Simulation summary

r2SCAN+rVV10 predicts that CaP2Br2 (P21) has a vertical energy spacing from the valence band edge to the next band below of 1.66 eV, a minimum CB to CB+1 separation ΔE_min around the CBM of 0.13 eV, a smallest energy separation to the next band among states near the valence band maximum of 1.35 eV, an energy separation between the CBM and the opposite-spin conduction band edge of 0.00 eV, a magnitude of the exchange splitting of the valence band edge of 0.00 eV and an average in-plane mh* of 0.33 m0.

r2SCAN+rVV10 predicts that Mg2SbI (P-3m1, trigonal) has a vertical energy spacing from the valence band edge to the next band below of 0.00 eV and a limited DOS effective mass of electrons of 1.19 m0.

r2SCAN+rVV10 predicts that macedonite (PbTiO3) has a vertical energy spacing from the valence band edge to the next band below of 2.03 eV, a minimum CB to CB+1 separation ΔE_min around the CBM of 1.01 eV and a smallest energy separation to the next band among states near the valence band maximum of 1.87 eV.

r2SCAN+rVV10 gives RbHgSeBr (C222_1, orthorhombic) a vertical energy spacing from the valence band edge to the next band below of 0.04 eV, a minimum CB to CB+1 separation ΔE_min around the CBM of 1.07 eV, a smallest energy separation to the next band among states near the valence band maximum of 0.01 eV, an energy separation between the CBM and the opposite-spin conduction band edge of 0.00 eV and a magnitude of the exchange splitting of the valence band edge of 0.00 eV.

r2SCAN+rVV10 gives In3P2SBr (Pmn21) a vertical energy spacing from the valence band edge to the next band below of 0.19 eV, a minimum CB to CB+1 separation ΔE_min around the CBM of 0.75 eV, a smallest energy separation to the next band among states near the valence band maximum of 0.10 eV and an average in-plane me* of 0.16 m0.

r2SCAN predicts that Cs3Ag2Ge2Cl9 (Cm, monoclinic) has a vertical energy spacing from the valence band edge to the next band below of 0.41 eV, a minimum CB to CB+1 separation ΔE_min around the CBM of 0.72 eV, a smallest energy separation to the next band among states near the valence band maximum of 0.35 eV, an energy separation between the CBM and the opposite-spin conduction band edge of 0.00 eV and a magnitude of the exchange splitting of the valence band edge of 0.00 eV.

a calculation of effective masses (r2SCAN on HSE06's structure, without spin-orbit coupling) gives Cs2InSbCl6 (Fm-3m) (remark: or more) a vertical energy spacing from the valence band edge to the next band below of 3.00 eV and a smallest energy separation to the next band among states near the valence band maximum of 3.00 eV.

r2SCAN+rVV10 gives FeOCl-type ZrNI a vertical energy spacing from the valence band edge to the next band below of 0.22 eV, a minimum CB to CB+1 separation ΔE_min around the CBM of 1.66 eV, a smallest energy separation to the next band among states near the valence band maximum of 0.15 eV, an energy separation between the CBM and the opposite-spin conduction band edge of 0.00 eV, a magnitude of the exchange splitting of the valence band edge of 0.00 eV and an average in-plane me* of 0.31 m0.

r2SCAN+rVV10 predicts that Cd7Se6Cl2 (Pm, monoclinic) has a vertical energy spacing from the valence band edge to the next band below of 0.14 eV, a minimum CB to CB+1 separation ΔE_min around the CBM of 1.62 eV, a smallest energy separation to the next band among states near the valence band maximum of 0.08 eV and a mean effective mass m* of the heavier charge carrier of 0.87 m0.

r2SCAN+rVV10 predicts that CsSn2I5 (I4/mcm, tetragonal) has a vertical energy spacing from the valence band edge to the next band below of 0.18 eV, a minimum CB to CB+1 separation ΔE_min around the CBM of 0.74 eV and a smallest energy separation to the next band among states near the valence band maximum of 0.00 eV.

a calculation of effective masses (r2SCAN on HSE06+D3's structure, without spin-orbit coupling) predicts that Zn5Zr2Se4Cl10 (P2, monoclinic) has a vertical energy spacing from the valence band edge to the next band below of 0.11 eV, a minimum CB to CB+1 separation ΔE_min around the CBM of 0.00 eV, a smallest energy separation to the next band among states near the valence band maximum of 0.04 eV, an energy separation between the CBM and the opposite-spin conduction band edge of 0.00 eV and a magnitude of the exchange splitting of the valence band edge of 0.00 eV.

r2SCAN predicts that ScOCl (Pmmn, orthorhombic) has a vertical energy spacing from the valence band edge to the next band below of 0.13 eV, a minimum CB to CB+1 separation ΔE_min around the CBM of 0.00 eV, a smallest energy separation to the next band among states near the valence band maximum of 0.00 eV, a r2SCAN mean effective mass m* of the heavier carrier type of 2.06 m0 and a heavier-to-lighter carrier mean effective mass ratio (r2SCAN) of 1.10.

r2SCAN+rVV10 gives CuMg2I5 (Cmcm, orthorhombic) a vertical energy spacing from the valence band edge to the next band below of 0.02 eV, a minimum CB to CB+1 separation ΔE_min around the CBM of 0.15 eV, a smallest energy separation to the next band among states near the valence band maximum of 0.00 eV, a hole effective mass along the lightest in-plane direction of 0.55 m0 and an in-plane hole effective mass anisotropy (max/min) of 52.8.

r2SCAN+rVV10 predicts that CrBr2 (C2/m, monoclinic) has a vertical energy spacing from the valence band edge to the next band below of 1.03 eV, a minimum CB to CB+1 separation ΔE_min around the CBM of 1.77 eV and a smallest energy separation to the next band among states near the valence band maximum of 0.86 eV.

r2SCAN+rVV10 gives InSiHS (Pmn2_1, orthorhombic) a vertical energy spacing from the valence band edge to the next band below of 0.72 eV, a minimum CB to CB+1 separation ΔE_min around the CBM of 0.14 eV, a smallest energy separation to the next band among states near the valence band maximum of 0.59 eV, an energy separation between the CBM and the opposite-spin conduction band edge of 0.00 eV, a magnitude of the exchange splitting of the valence band edge of 0.00 eV and an average in-plane mh* of 0.25 m0.

r2SCAN predicts that Ga2AsSeBr (Pmn2_1, orthorhombic) has a vertical energy spacing from the valence band edge to the next band below of 0.43 eV, a minimum CB to CB+1 separation ΔE_min around the CBM of 0.63 eV, a smallest energy separation to the next band among states near the valence band maximum of 0.16 eV and a r2SCAN mean in-plane electron effective mass me* of 0.18 m0.